Calculated properties

Cs6Te2SeS (P3); TM; volume 46 Å³ per atom
InAlP2 (P3m1), +3% biaxial strain in the (0001) plane, other dimensions held; GFN1-xTB (tight binding); strain energy 19.76 meV/atom; average in-plane stress (tensile positive) 4.156 GPa
BaLa2SnO6 (R3), +1.5% uniaxial strain along [0001]; GGA-PBEsol; lowest zone-centre optic mode frequency (negative when imaginary) 78.06 cm^-1; ⟨ε_∞⟩ 4.385; static refractive index n(0) averaged over directions 2.094; birefringence n_∥ − n_⊥ relative to the optic axis -0.069
V2O5 (C2/m); GGA-PBEsol; elastic Debye temperature θ_D 432.0 K
Rh2ZnGe (P4/mmm); HSE06; compression modulus 198 GPa
Li3Zr3PdPt2Ga3 (Imm2); r²SCAN; highest Gamma-point phonon wavenumber of the calculated cell 403.0 cm^-1; ΔE_mix vs. F-43m LiZrPtGa and F-43m LiZrPdGa 0.455 meV/atom
ScSn2NbO6 (Amm2); r²SCAN; calculated bandgap energy 2.7 eV
Sr2CoZnO2Se2 (P3m1), -1% uniaxial strain along [11-20]; r²SCAN (remark: not the ground state); magnetization M 0.4 μB per atom
MgSiO3 (Ibam), +3.38% shear strain between [001] and [010]; r²SCAN; strain energy 2.463 meV/atom; shear stress τ 1.685 GPa
chalcopyrite CuAlSe2 (I-42d); PET-OMat-S (machine-learned potential); lowest zone-centre optic mode frequency (negative when imaginary) 56.81 cm^-1
YTiPdCu (F-43m); WC; calculated bandgap energy 0.0 eV
NbFeIrNi (P2/m); r²SCAN; volume 13 Å³ per atom
Mg3PCl3 (Pm-3m); LDA (remark: doubtful); hole conductivity effective mass (directional harmonic mean) 0.651 m_e
GaAl4P2As3 (Imm2); GGA-PBEsol; enthalpy of formation -0.5 eV atom⁻¹
SrGa2Se2Te2 (Cccm); GGA-PBEsol; enthalpy of formation -0.9 eV atom⁻¹
Sc6Si2TeSe3 (C2); r²SCAN; volume 21 Å³ per atom